amorphous 2:1:2 indium-gallium-zinc oxide, O atom (bonded to 1 In, 1 Ga and 1 Zn; 3.55 Å from the defect) at an O vacancy (charge +2; the missing O was bonded to 3 In and 1 Zn; nearest metals Zn at 2.0 Å, In at 2.2 Å, In at 2.6 Å, Zn at 2.8 Å and In at 3.2 Å) by r2SCAN meta-GGA (remark: such values missed their lab check; a learned potential made the glass) => ¹⁷O NMR quadrupolar coupling parameter C_Q 4.28 MHz, asymmetry η_Q of the quadrupole coupling tensor 0.45
a free-standing (100) film of 6 cation layers cut from antipolar orthorhombic (Pbca) HfO2, indexed on a 10.0 × 5.2 × 5.0 Å cell, with 2 NH3 taken up on each face per 26 Å² cell by one-shot HSE06 on r²SCAN+rVV10 orbitals and geometries (remark: not checked against measurements; the lowest empty level may be a vacuum state; sensitive to the arrangement of H; the k-mesh can miss a band edge) => E_vac − E_CBM averaged over both faces 0.56 eV
amorphous Ta₂O₅ with 4.7 OH groups/nm², surface O atom (bonded to 2 H and Ta; donating an H bond to Cl; 2.0 Å below the adsorbate-free surface's top heavy atom) beside reacted HCl (split into Cl (on Ta) and H (on O)), coverage 0.79 per nm² by r²SCAN on r²SCAN+rVV10 geometries (remark: one small patch, and a learned potential made the glass; the surface is metastable, as it has a lower form; other products may be lower) => Q_Bader of O (ground state) -1.29 e, O Bader charge (core-hole state, incl. hole charge) -0.90 e
low-density a-SiO₂, reaction Si-O + H2 → Si-H + H-O of one molecule with one Si-O bond, at one 1.64 Å bond picked for a low product, with the attacked Si bonded to 4 O, and the leaving O to 2 Si at an angle of 134° to the bond, with the molecule beside it, before it reacts by r²SCAN+rVV10 (remark: the glass is a bond-switching model) => net Bader charge of the silicon atom under attack 3.27 e, net atomic charge of the leaving O from Bader analysis -1.63 e, net atomic charge of the molecule's attacking H from Bader analysis -0.01 e, transferred-H Bader charge 0.01 e
amorphous Ga-Zn oxide (Ga:Zn = 1:1), Ga atom (neighbours O at 1.95, 1.96, 1.98 and 2.12 Å; H at 1.55 Å; nearest metal Ga at 2.82 Å; 1.55 Å from the defect) at interstitial H (charge -1; as H on metal; nearest metals Ga at 1.5 Å, Zn at 2.1 Å, Ga at 2.7 Å, Zn at 2.9 Å and Ga at 3.1 Å) by r2SCAN meta-GGA (remark: such values missed their lab check; a learned potential made the glass; usually not the lowest form at this charge; includes a lasting rearrangement of the glass) => ⁷¹Ga quadrupole coupling constant (C_Q) -35.6 MHz, asymmetry η_Q of the quadrupole coupling tensor 0.18
hydroxylated α-Al2O3(0001), with 15.3 bridging OH per nm², reaction O-Ti(OiPr)3* + H2O → O-Ti(OH)(OiPr)2* + iPrOH (co-reactant's ligand exchange; following O-H* + Ti(OiPr)4 → O-Ti(OiPr)3* + iPrOH; the grafted Ti is bonded to one O and two OH of the surface), 1.37 nm² cell by transition-state theory on RPBE//r²SCAN+rVV10 (remark: r2SCAN+rVV10 missed its lab check on barriers) => lg(r/s⁻¹) per vacant site for reaction from the gas phase at 100 °C and 1 Torr -11.7, lg(r/s⁻¹) per vacant site for reaction from the gas phase at 200 °C and 1 Torr -8.9, lg(r/s⁻¹) per vacant site for reaction from the gas phase at 300 °C and 1 Torr -7.1, lg(r/s⁻¹) per vacant site for reaction from the gas phase at 400 °C and 1 Torr -5.8, log10(k/s⁻¹) from the adsorbed state at 100 °C -3.5, log10(k/s⁻¹) from the adsorbed state at 200 °C -0.2
amorphous Si4O5N2, reaction Si-N + HCl → Si-Cl + H-N of one molecule with one Si-N bond, at one 1.73 Å bond picked as typical, with the attacked Si bonded to 2 O and 2 N, and the leaving N to 3 Si at angles of 123° and 125° to the bond by transition-state theory on r²SCAN+rVV10 (remark: not checked against measurements; a learned potential made the glass; rough, as the saddle's unstable mode wasn't resolved; the attacked bond doesn't fully break; a higher saddle may lie on the way; no tunnelling or back reaction) => log10 of the pre-exponential factor in s⁻¹ at 25 °C, including the zero-point contribution 13.0, log₁₀ of the elementary-step rate constant in s⁻¹ once the molecule has reached the bond, at 400 °C 7.3, log10 of the rate in s⁻¹, normalized per bond, at the equilibrium gas loading for 1 bar and 400 °C -3.7, log10 of the pre-exponential factor in s⁻¹ at 400 °C, including the zero-point contribution 12.6, log₁₀ of the elementary-step rate constant in s⁻¹ once the molecule has reached the bond, at 900 °C 9.5, log10 of the rate in s⁻¹, normalized per bond, at the equilibrium gas loading for 1 bar and 900 °C 0.0
defect complex of an oxygen vacancy and an added nitrogen atom near the a-HfO₂/a-SiO₂ heterointerface, 1.5 Å into the amorphous SiO2 from interface 1 by r2SCAN meta-GGA (remark: one site in one model; not checked against measurements) => passivation reaction energy referenced to N₂ molecules, with the Fermi level at mid-gap of amorphous HfO₂ (negative = exothermic) -1.28 eV, energy of reaction for passivation from NH₃ with 3/2 H₂ given off, Fermi energy at midgap of amorphous HfO₂ (negative = exothermic) -0.29 eV
reaction Ir(C2H4)2(Cp)* → Ir(cyclo[CCHCHCHCH])(C2H4)2* + H* on Ir(111) precovered with 5.6 NH per nm², 1.61 nm² cell by optB88-vdW//rev-vdW-DF2 (remark: the same calculation in rev-vdW-DF2 missed its lab check on clean surfaces' barriers; the layer rearranges into a lower form than its reference; counts from the reactant's rearranged layer; the search may have missed a lower arrangement of the layer) => activation energy (E_a) relative to the adsorbed reactant state 0.77 eV
gas-phase ligand exchange between Ti(C₂H₅)Cl₃ and Zn(C₂H₅)₂ to form Ti(C₂H₅)₂Cl₂ and Zn(C₂H₅)Cl by ωB97X-D3(BJ) => interatomic distance R(Ti-C) of the newly created bond in the first product 2.03 Å, Ti–C Mayer bond order in the first product (new bond) 1.11, first product's Hirshfeld charge on titanium 0.46 e, length of the new zinc–chlorine bond in the second reaction product 2.11 Å, Mayer bond index for the Zn-Cl bond formed in the second product 1.02, Hirshfeld charge of the zinc atom in the second product 0.50 e
alpha-SnO (space group P4/nmm), In on Sn's site, with the pure elements as reservoirs by HSE06 hybrid DFT (remark: an unsure finite-size correction; not checked against measurements) => defect formation energy E^f for a mid-gap Fermi level 0.20 eV
PbZrO₃ (space group Pbam, no. 55), Pt interstitial by HSE06 hybrid DFT (remark: this charge state isn't settled) => minimum Pt–O interatomic distance in charge state +5 2.04 Å, minimum Pt–O interatomic distance in charge state +4 2.04 Å, minimum Pt–O interatomic distance in charge state +3 2.03 Å, minimum Pt–O interatomic distance in charge state +2 2.04 Å, minimum Pt–O interatomic distance in charge state 0 2.04 Å, minimum Pt–O interatomic distance in charge state -2 2.39 Å
3C-SiC (space group F-43m, no. 216), H interstitial adjacent to substitutional B on the C site, 3C polytype, charge +1, spin 1/2, about C2v symmetry by r²SCAN on HSE06 geometries (remark: probably depends on the cell's size) => N↑ − N↓ summed over all B atoms 0.18 electrons, N↑ − N↓ summed over all C atoms 0.69 electrons, N↑ − N↓ summed over all H atoms 0.01 electrons, N↑ − N↓ summed over all Si atoms 0.11 electrons
amorphous ternary oxide containing indium and gallium in a mole ratio of 2 to 1, O atom (bonded to 2 In and 1 Ga at 1.83 to 2.15 Å), defect-free, quenched sample 3 by r2SCAN meta-GGA (remark: such values missed their lab check; a learned potential made the glass) => ¹⁷O NMR quadrupolar coupling parameter C_Q 3.64 MHz, asymmetry η_Q of the quadrupole coupling tensor 0.48
amorphous 3:2:1 indium-gallium-zinc oxide, O atom (bonded to 2 In and 1 Ga; to 3 In and 1 Ga without the defect; 3.86 Å from the defect) at an O vacancy (charge 0; the missing O was bonded to 3 In; nearest metals In at 1.9 Å, In at 1.9 Å, In at 2.5 Å, In at 3.0 Å and Ga at 3.4 Å) by HSE06 on r²SCAN geometries (remark: such values missed their lab check; a learned potential made the glass) => ¹⁷O NMR quadrupolar coupling parameter C_Q 6.18 MHz
As-doped In₂O₃ (Ia-3, 9.5×10²⁰ cm⁻³, 3.12% of In sites substituted), periodic array of neutral dopants, site beside 6 O, at the undoped r2SCAN lattice, site symmetry 1, no spin-orbit coupling by LAK on r²SCAN geometries (remark: not checked against measurements; another form is close in energy, and other methods may prefer it) => shift of the lowest VBM sublevel (doped − undoped) -0.289 eV, spectral weight w of the lowest-lying state split from the VB edge 10 %, dopant-induced energy shift of the second-lowest-lying state split from the valence-band edge -0.114 eV, weight of the second-lowest split VBM level in the spectral function 21 %, shift of the third-lowest valence-band-edge sublevel upon doping -0.029 eV, spectral weight of the third-lowest VBM-derived level 8 %